Simulation summary

- ZnInGaO4 (R3m, #160), point defect S_O, ordered model, (1 Ga + 3 Zn)-coordinated O site, neutral: PBEsol (remark: its small supercell probably lowers the symmetry) smallest eigenvalue of the on-site force-constant matrix of S 12.4 eV/Å², on-site force constant of S along the intermediate principal axis 13.8 eV/Å², on-site IFC of S (stiffest axis) 13.8 eV/Å²
- beta-Si3N4 (P63/m), S on N's site, 2c (on the threefold axis) N site, charge +1: r²SCAN smallest eigenvalue of the on-site force-constant matrix of S 6.6 eV/Å², on-site force constant of S along the intermediate principal axis 29.8 eV/Å², on-site IFC of S (stiffest axis) 29.8 eV/Å²